Task: estimate the MS-B86bl result for Ba2Bi2Se7 (space group Imma) (remark: doubtful: it includes the strain energy of another functional's geometry).
Answer: ΔHf -0.76 eV per atom

Task: estimate the DFT (PBEsol) result for ZrIr6Al (space group P4/mmm) (remark: without LO-TO splitting).
Answer: highest optical phonon frequency at Γ 281 cm^-1

Q: What does HSE06 hybrid DFT give for LiLuCl4 (space group I41/a) (remark: doubtful)?
A: The reciprocal of the direction-averaged inverse hole effective mass is 1.027 m_0.

Q: What does r2SCAN meta-GGA give for KAu2PO4 (space group I-42m)?
A: The a-axis lattice constant is 5.932 Å, the unit-cell edge length c is 6.596 Å, the ρ is 7.554 g/cm^3 and the avg. NN distance rNN is 1.907 Å.

Q: What does HISS give for MoO3 (space group Cmcm)?
A: The computed energy gap is 1.60 eV.
As measured, MoO3 (α) has a band gap of 3.0 eV (approximate, reported values vary from 2.7 to 3.2 eV).

Q: What does rVV10 give for ZnSbP (space group P3m1)?
A: The ΔHf is 0.12 eV per atom.

Task: estimate the DFT (PBEsol) result for CdHgSSe (space group Ima2) (+3% biaxial strain in the (001) plane).
Answer: V/N 27.1 Å3/atom

Q: What does SevenNet-0 (machine-learned potential) give for MgHg4S2Se3 (space group R3m) (-1.5% biaxial strain in the (0001) plane)?
A: The strain energy per atom is 2.786 meV/atom and the average in-plane normal stress (+ tensile, − compressive) is -1.042 GPa.

Q: What does RPA@r2SCAN give for rock-salt TiC?
A: The ΔHf is -0.90 eV per atom.
Measurements on it find a formation enthalpy of -185 kJ/mol (NaCl type, 298 K).

Task: estimate the HSE06 hybrid DFT result for Lu2RuIr (space group Fm-3m).
Answer: V/N 18.5 Å3/atom

Q: What does M08-HX give for Mg2SbAs3 (space group Cmc2_1) (at 2 GPa)?
A: The computed energy gap is 3.13 eV.

Q: What does PET-OMat-S (machine-learned potential) give for NbIrCuAl (space group P4_2/mmc)?
A: The lowest optical phonon frequency at Γ (imaginary shown as negative) is -77.52 cm^-1.